Simulation summary

orthorhombic AlTaB [Cmcm] by r2SCAN meta-GGA → density 9.73 g/cm³, energy relative to competing phases 58 meV atom⁻¹, E_coh 6.46 eV atom⁻¹, density of states at the Fermi energy 0.32 per eV per atom
monoclinic Ta₂Ca₂O₇ [C2/m] by r2SCAN meta-GGA → density 5.22 g/cm³, energy relative to competing phases 58 meV atom⁻¹, E_coh 6.90 eV atom⁻¹
hexagonal AlAu₂Y [P6₃/mmc] by r2SCAN meta-GGA → density 10.55 g/cm³, energy relative to competing phases 16 meV atom⁻¹, E_coh 4.46 eV atom⁻¹, density of states at the Fermi energy 0.47 per eV per atom
hexagonal GaHf₂N [P6₃/mmc] by r2SCAN meta-GGA → density 11.90 g/cm³, energy relative to competing phases 46 meV atom⁻¹, E_coh 6.30 eV atom⁻¹, density of states at the Fermi energy 0.29 per eV per atom
trigonal Ga₂InAu₂ [P3̄m1] by r²SCAN+rVV10 → density 10.67 g/cm³, energy relative to competing phases 79 meV atom⁻¹, E_coh 3.44 eV atom⁻¹, density of states at the Fermi energy 0.33 per eV per atom
BaCu2O2 [I41/amd] by r2SCAN meta-GGA → density 5.98 g/cm³, energy relative to competing phases -4 meV atom⁻¹, E_coh 4.60 eV atom⁻¹
monoclinic Zr₅HfN₅ [C2/m] by r2SCAN meta-GGA → density 8.13 g/cm³, energy relative to competing phases 15 meV atom⁻¹, E_coh 7.13 eV atom⁻¹, density of states at the Fermi energy 0.40 per eV per atom
Co2Ge [Pnma] by r2SCAN meta-GGA → density 9.30 g/cm³, energy relative to competing phases 86 meV atom⁻¹, E_coh 4.41 eV atom⁻¹, density of states at the Fermi energy 0.58 per eV per atom; vs observed: Co2Ge (hexagonal, P63/mmc): density 8.91 g/cm³ (theoretical)
monoclinic Ge₅Te₆ [C2/m] by r²SCAN+D4 → density 6.31 g/cm³, energy relative to competing phases 60 meV atom⁻¹, density of states at the Fermi energy 0.55 per eV per atom
tetragonal NbTi₂La₂CsO₁₀ [P4mm] by r2SCAN meta-GGA → density 5.45 g/cm³, energy relative to competing phases 14 meV atom⁻¹, E_coh 6.64 eV atom⁻¹
Ba5Bi2O2 [Cc] by r²SCAN+rVV10 → density 5.90 g/cm³, energy relative to competing phases 39 meV atom⁻¹, E_coh 4.37 eV atom⁻¹
rocksalt CdO by r2SCAN meta-GGA → density 8.18 g/cm³, energy relative to competing phases -339 meV atom⁻¹, E_coh 3.21 eV atom⁻¹; vs observed: density 8.15 g/cm³ (rock-salt), cohesive energy 3.2 eV per atom (rocksalt)